First-principles data

Within DFT-r2SCAN, NaNiSi2O6 (C2/c, monoclinic) is found to have a density ρ of 3.68 g/cm³, an energy relative to competing phases of 68 meV atom⁻¹ and an E_coh per atom of 5.53 eV atom⁻¹. Within r2SCAN+rVV10, alpha-AgVO3 (C2/c) is found to have a density ρ of 5.06 g/cm³, an energy relative to competing phases of 24 meV atom⁻¹ and an E_coh per atom of 5.19 eV atom⁻¹. In the lab, AgVO3 (orthorhombic) shows a density of 5200 kg/m³, or 5.2 g/cm³. Within r2SCAN+rVV10, HfPd2 (P6222, hexagonal) is found to have a density ρ of 13.10 g/cm³, an energy relative to competing phases of 54 meV atom⁻¹, an E_coh per atom of 5.97 eV atom⁻¹ and a density of states at the Fermi energy of 0.61 per eV per atom. Within r2SCAN+rVV10, ordered Mg0.75Cd0.25Te (P-43m, cubic) is found to have a density ρ of 4.29 g/cm³, an energy relative to competing phases of 2 meV atom⁻¹ and an E_coh per atom of 2.98 eV atom⁻¹. HfNi (Pmma, orthorhombic) was studied in DFT-r2SCAN, where its density ρ equals 12.38 g/cm³, its energy relative to competing phases equals 75 meV atom⁻¹, its E_coh per atom equals 5.93 eV atom⁻¹ and its density of states at the Fermi energy equals 0.51 per eV per atom. Within r2SCAN+rVV10, TeSe3 (P3121, trigonal) is found to have a density ρ of 5.24 g/cm³, an energy relative to competing phases of 35 meV atom⁻¹ and an E_coh per atom of 2.61 eV atom⁻¹. YB3O6 (P-1, triclinic) was studied in r2SCAN+rVV10, where its density ρ equals 3.57 g/cm³ and its E_coh per atom equals 6.96 eV atom⁻¹. CsBe4As3 (P4/mmm, tetragonal) was studied in r2SCAN+rVV10, where its density ρ equals 4.41 g/cm³, its energy relative to competing phases equals -38 meV atom⁻¹ and its E_coh per atom equals 3.55 eV atom⁻¹. Within DFT-HSE06, Bi2Mn3InO11 (Pn-3, cubic) is found to have a density ρ of 8.05 g/cm³ and an energy relative to competing phases of 83 meV atom⁻¹. Within r2SCAN+rVV10, SrCO3 (R3m, rhombohedral) is found to have a density ρ of 3.93 g/cm³ and an E_coh per atom of 6.12 eV atom⁻¹. In the lab, SrCO3 (strontianite, Pnma) shows a density of 3.7 g/cm³ (298 K). Tl2Ge2S3 (R-3m, rhombohedral) was studied in vdW-DF3-opt2, where its density ρ equals 6.44 g/cm³ and its energy relative to competing phases equals 62 meV atom⁻¹. Within r2SCAN+U, NiAs2O6 (P-31m, trigonal) is found to have a density ρ of 5.76 g/cm³ and an energy relative to competing phases of -52 meV atom⁻¹. Cu2BeSiTe3Se (P1, triclinic) was studied in DFT-r2SCAN, where its density ρ equals 5.50 g/cm³, its energy relative to competing phases equals 66 meV atom⁻¹ and its E_coh per atom equals 3.47 eV atom⁻¹. Within DFT-r2SCAN, Tl2Ge2O7 (C2/m, monoclinic) is found to have a density ρ of 7.27 g/cm³, an energy relative to competing phases of 27 meV atom⁻¹ and an E_coh per atom of 4.22 eV atom⁻¹. Within DFT-r2SCAN, antiperovskite Co3ZnN is found to have a density ρ of 8.27 g/cm³, an energy relative to competing phases of -24 meV atom⁻¹, an E_coh per atom of 4.14 eV atom⁻¹ and a density of states at the Fermi energy of 0.50 per eV per atom. CaCu4S3 (R-3m, rhombohedral) was studied in DFT-r2SCAN, where its density ρ equals 5.08 g/cm³, its energy relative to competing phases equals 48 meV atom⁻¹ and its E_coh per atom equals 4.04 eV atom⁻¹.